DFT results

Task: estimate the r²SCAN result for tetragonal YAuGa3 [#107].
Answer: volume 19.1 Å³ per atom

Q: What does r²SCAN give for CrNi3As4 [P2/m]?
A: The volume is 14.7 Å³ per atom.

Task: estimate the r²SCAN result for tetragonal MnPt5Au2 [#139].
Answer: volume 15.7 Å³ per atom

Task: estimate the r²SCAN result for monoclinic Ca2Ga3Al2 [#12].
Answer: volume 21.0 Å³ per atom

Task: estimate the r²SCAN result for cubic Ru2ZrAl [#225].
Answer: volume 15.3 Å³ per atom

Task: estimate the r²SCAN result for cubic AlW4Se8 [#216].
Answer: volume 20.6 Å³ per atom

Task: estimate the r²SCAN result for tetragonal MgMn2Au9 [#123].
Answer: volume 17.2 Å³ per atom

Task: estimate the r²SCAN+rVV10 result for monoclinic Rb3Pm2DyTe6 [#12].
Answer: volume 37.8 Å³ per atom

Q: What does r²SCAN give for monoclinic Ca3P2F [#15]?
A: The volume is 22.3 Å³ per atom.

Task: estimate the r²SCAN result for tetragonal CaCu8P4 [#87].
Answer: volume 14.6 Å³ per atom

Task: estimate the r²SCAN result for La3Rh2Pt2Ge4 [Immm].
Answer: volume 20.8 Å³ per atom

Task: estimate the r²SCAN result for Zr3Ni4 [R-3].
Answer: volume 15.4 Å³ per atom